Calculated properties

beta-Al$_{2}$TiO$_{5}$, Ti-site Ru (RuTi), substitution level 1/6 by LDA → total spin magnetic moment of the cell 2 μB, maximum atom-resolved spin moment 1.367 μB
HfZr2SnSe8 (P-3m1), Nb substituting for Hf, 1 in 4 by r²SCAN (remark: doubtful) → total spin magnetic moment of the cell 1 μB
Na$_{5}$NpO$_{6}$ (C2/m), Na-site Mg (MgNa) (site 3 of 3), substitution level 1/15 by HSE06 → total spin magnetic moment of the cell 1 μB
ordered Mg$_{0.25}$Cd$_{0.75}$Te (Cm), Cd-site Ga (GaCd) (site 2 of 3), substitution level 1/12 by PBEsol+D3 (remark: doubtful: the moment doesn't fit the electron count, so bands are partly filled on this k-mesh) → total spin magnetic moment of the cell 0.613 μB, maximum atom-resolved spin moment 0.146 μB